First-principles data

1. VCu<sub>2</sub>S<sub>4</sub> (P-42m, tetragonal), biaxial ε<sub>∥</sub> = +1.6%, (001) plane: HSE06+D3(BJ) lowest Γ-point phonon frequency excluding acoustic modes (imaginary reported as negative) 73.37 cm-1
2. TiWSi<sub>3</sub>C<sub>5</sub> (P3m1, trigonal), -1.6% strain applied along the [11-20] axis: SevenNet-l3i5 (machine-learned potential) lowest Γ-point phonon frequency excluding acoustic modes (imaginary reported as negative) 53.36 cm-1
3. Tl<sub>3</sub>TeBr (C2/m, monoclinic): DFT-HSE06 lowest Γ-point phonon frequency excluding acoustic modes (imaginary reported as negative) 13.20 cm-1
4. Mg<sub>2</sub>CaSb<sub>2</sub> (P-3m1, trigonal): DFT (LDA) lowest Γ-point phonon frequency excluding acoustic modes (imaginary reported as negative) 79.77 cm-1
5. Nb<sub>2</sub>O<sub>2</sub>IBr<sub>3</sub> (P1, triclinic), +2% strain applied along the [010] axis: HSE06+D3(BJ) lowest Γ-point phonon frequency excluding acoustic modes (imaginary reported as negative) 65.80 cm-1
6. CuRuY (Imma, orthorhombic), biaxial ε<sub>∥</sub> = +1%, (001) plane: DFT-PBEsol lowest Γ-point phonon frequency excluding acoustic modes (imaginary reported as negative) 116.7 cm-1
7. V<sub>2</sub>NbTa<sub>3</sub>C<sub>6</sub> (P3m1, trigonal): PET-OMAD-S (machine-learned potential) lowest Γ-point phonon frequency excluding acoustic modes (imaginary reported as negative) 68.42 cm-1
8. gittinsite (ZrCaSi<sub>2</sub>O<sub>7</sub>): DFT-r2SCAN lowest Γ-point phonon frequency excluding acoustic modes (imaginary reported as negative) 82.77 cm-1, relative permittivity ε<sub>r</sub> (electronic contribution, averaged over directions) 3.171, zero-frequency electronic refractive index (directional average) 1.781; vs lab value: refractive index = 1.736 (gittinsite, at 589 nm)
9. Mg4RhCd (P4/mmm): DFT-PBEsol lowest Γ-point phonon frequency excluding acoustic modes (imaginary reported as negative) 64.20 cm-1
10. TiCu<sub>2</sub>Ag<sub>2</sub>Te<sub>4</sub> (I-42m, tetragonal): DFT-HSE06 lowest Γ-point phonon frequency excluding acoustic modes (imaginary reported as negative) 43.74 cm-1
11. AlTlHgSeTe<sub>3</sub> (P1, triclinic): PET-OMAD-S (machine-learned potential) lowest Γ-point phonon frequency excluding acoustic modes (imaginary reported as negative) 34.82 cm-1
12. BaSc2Y (P4/mmm): MACE-MPA-0 (machine-learned potential) lowest Γ-point phonon frequency excluding acoustic modes (imaginary reported as negative) 50.39 cm-1